Calculations on Cd substituting for Ag (next to 6 Ag, 3 Co and 3 Ni) in Co5Ni3Ag2 (P3m1) (25% Cd) with HSE06 yield a DOS within ~0.4 eV of E_F of 0.264 states/eV per atom, a spin polarisation in the vicinity of the Fermi level of -17.01 %, a total magnetic moment per cell of 26.38 μ_B and a highest spin moment of any atom of 2.300 μ_B.
Calculations on a neutral Ni vacancy defect in CrNi2 (I4/mmm) (supercell size: 27 atoms) with r2SCAN yield a DOS within ~0.4 eV of E_F of 1.103 states/eV per atom.
With HSE06, we obtain for a neutral Hf-on-Rh antisite in Hf3Rh2CuGaAl2 (Cm) (supercell size: 27 atoms) a DOS within ~0.4 eV of E_F of 0.355 states/eV per atom.
With r2SCAN, we obtain for a neutral Sc-on-Zn antisite in ScRhNiZn (F-43m) (supercell size: 32 atoms) a DOS within ~0.4 eV of E_F of 0.478 states/eV per atom.
Calculations on a neutral Zn-on-Au antisite in RuAuZn2 (P4/mmm) (32-atom cell) with optPBE-vdW yield a DOS within ~0.4 eV of E_F of 0.405 states/eV per atom.
With r2SCAN, we obtain for Pd4CrCu11 (Pmmm) (middle dopant pair) a DOS within ~0.4 eV of E_F of 0.388 states/eV per atom, a spin polarisation in the vicinity of the Fermi level of 26.45 %, a total magnetic moment per cell of 7.489 μ_B, a highest spin moment of any atom of 3.458 μ_B and a defect pairing energy (negative when pairing is favourable) of -0.082 eV.
Calculations on Ti2NiPtAl10 (I4/mmm) with HSE06 yield a DOS within ~0.4 eV of E_F of 0.367 states/eV per atom, an isotropic shear modulus μ (Hill approximation) of 59.28 GPa, a VRH-averaged elastic modulus E of 153.1 GPa, a highest phonon frequency at q = 0 for the cell used in the calculation of 402.1 cm⁻¹, a mixing energy relative to TiNiAl5 and TiPtAl5 in the P4/mmm structure of 2.748 meV atom⁻¹ and a Poisson's ratio (Voigt–Reuss–Hill average) of 0.291.
With PBEsol, we obtain for a neutral Ag vacancy defect in BaAgAlH6 (F-43m) (supercell size: 36 atoms) a DOS within ~0.4 eV of E_F of 0.098 states/eV per atom.
Calculations on Zr4GaSi (I422) with HISS yield a DOS within ~0.4 eV of E_F of 0.572 states/eV per atom.
Calculations on a neutral Au-on-Mg antisite (next to 2 Au, 2 Mg and 10 Zn) in Mg2AuZn3 (Fmmm) (supercell size: 36 atoms) with r2SCAN yield a DOS within ~0.4 eV of E_F of 0.270 states/eV per atom.
Calculations on NbMo (Pm-3m) with WC yield a DOS within ~0.4 eV of E_F of 0.691 states/eV per atom.
Calculations on V2SiO5 (I4_1/amd) with PBEsol (remark: doubtful: the moment doesn't fit the electron count, so bands are partly filled on this k-mesh) yield a DOS within ~0.4 eV of E_F of 0.609 states/eV per atom, a spin polarisation in the vicinity of the Fermi level of 77.62 % and a highest spin moment of any atom of 1.388 μ_B.
With HSE06, we obtain for IrGaO4 (I41md) a DOS within ~0.4 eV of E_F of 0.171 states/eV per atom.
Calculations on a neutral Mg vacancy defect (10-fold site) in Ba2Mg17 (R-3m) (supercell size: 38 atoms) with mBEEF yield a DOS within ~0.4 eV of E_F of 0.516 states/eV per atom.
With r2SCAN, we obtain for Cu-site Cd in ZrAuCu (P-6m2) (site fraction 1/12) a DOS within ~0.4 eV of E_F of 0.574 states/eV per atom.
Calculations on Pt-site Au in Pt2Ag (I4/mmm) (site fraction 1/18) with HISS yield a DOS within ~0.4 eV of E_F of 0.572 states/eV per atom.